formula & symmetry & system & method & remark & formation energy [eV per atom] & experiment \\
\hline
monoclinic BiInSb$_{2}$Te$_{6}$ & Cm & - & PET-OMAD-S (machine-learned potential) & doubtful: it includes the strain energy of another functional's geometry & -0.2 & - \\
trigonal LaLuO$_{3}$ & P3m1 & - & LAK & doubtful: it includes the strain energy of another functional's geometry & -3.8 & - \\
rhombohedral ordered SnS$_{1.25}$Se$_{0.75}$ & R3m & - & PET-OMat-S (machine-learned potential) & - & -0.4 & - \\
monoclinic ordered Sc$_{0.75}$Al$_{0.25}$N & C2/m & - & r2SCAN meta-GGA & doubtful: it includes the strain energy of another functional's geometry & -1.9 & - \\
1T-HfS2 & P-3m1 & sheet, 1 layer & r2SCAN meta-GGA & doubtful: it includes the strain energy of another functional's geometry & -1.8 & - \\
monoclinic Lu$_{3}$YO$_{6}$ & Pm & - & SevenNet-l3i5+D3(BJ) (machine-learned potential) & - & -3.7 & - \\
Ga2NAs & P3m1 & - & DFT (PBEsol) & - & -0.1 & - \\
rhombohedral Mn$_{3}$NiTi$_{2}$O$_{8}$ & R$\bar{3}$m & - & DFT (PBEsol) & not the ground state & -2.0 & - \\
rhombohedral SbVC$_{2}$ & R3m & - & DFT (PBE) & doubtful: it includes the strain energy of another functional's geometry & 0.7 & - \\
FeCoNi2 & Pmm2 & - & DFT (PBE) & - & 0.0 & - \\
2H-VTe$_{2}$ & P6$_{3}$/mmc & - & PET-OMat-S (machine-learned potential) & doubtful: it includes the strain energy of another functional's geometry & -0.3 & - \\
monoclinic ordered Ge$_{0.5}$Si$_{0.5}$O$_{2}$ & P2$_{1}$ & - & SevenNet-0+D3(BJ) (machine-learned potential) & - & -2.3 & - \\
AlSb & - & - & RPBE+D3 & doubtful: it includes the strain energy of another functional's geometry & -0.2 & formation enthalpy = -50.4 kJ/mol (zincblende, 298.15 K) \\
cubic LuReNiAl & F$\bar{4}$3m & - & DFT (PBE) & - & 0.0 & - \\
Hf5Al2C3 & R-3m & - & revPBE & doubtful: it includes the strain energy of another functional's geometry & -0.8 & - \\
monoclinic ordered Mg$_{0.125}$Zn$_{0.125}$Cd$_{0.75}$S$_{0.375}$Se$_{0.625}$ & Cm & - & DFT (PBE) & - & -0.7 & - \\
cubic CoSbS & P2$_{1}$3 & - & r2SCAN meta-GGA & doubtful: it includes the strain energy of another functional's geometry & -0.4 & - \\
rhombohedral ordered In$_{0.5}$Ga$_{0.5}$Se & R3m & - & PBE+D3(BJ) & - & -0.5 & - \\
monoclinic SnSi$_{7}$Ge$_{3}$C$_{5}$ & Cm & - & MACE-MPA-0 (machine-learned potential) & - & 0.3 & - \\
orthorhombic Cs$_{2}$PdPt$_{2}$Se$_{4}$ & Fmmm & - & DFT (PBEsol) & - & -0.7 & - \\
β-quartz SiO$_{2}$ & - & - & MACE-MPA-0 (machine-learned potential) & - & -3.0 & SiO2 (low-temperature quartz, P3121): formation enthalpy = -911.5 kJ/mol (298 K) \\
monoclinic Ti$_{2}$GeO$_{6}$ & C2 & - & SevenNet-0 (machine-learned potential) & - & -2.6 & - \\
scheelite-type BaMoO$_{4}$ & I4$_{1}$/a & - & r2SCAN meta-GGA & doubtful: it includes the strain energy of another functional's geometry & -2.8 & formation enthalpy = -1538 kJ/mol (tetragonal) \\
rhombohedral TlInP$_{2}$ & R3m & - & r2SCAN+SOC & doubtful: it includes the strain energy of another functional's geometry & -0.1 & - \\